Computed values

Hg₄SSeTe₂ (P3m1) / GGA-PBEsol / lowest Γ-point phonon frequency excluding acoustic modes (imaginary reported as negative): 16.27 cm-1 / orientation-averaged phonon thermal conductivity at 300 K: 0.537 W/(m·K) / basal-plane (⊥ c) lattice thermal conductivity at T = 300 K: 0.544 W/(m·K) / lattice contribution to the c-axis thermal conductivity at 300 K: 0.525 W/(m·K) / mean phonon thermal conductivity κph at 300 K, excluding phonon-isotope scattering: 0.538 W/(m·K)
ZnSb₂Te (R3m) / PBEsol+D3 / lowest Γ-point phonon frequency excluding acoustic modes (imaginary reported as negative): 39.13 cm-1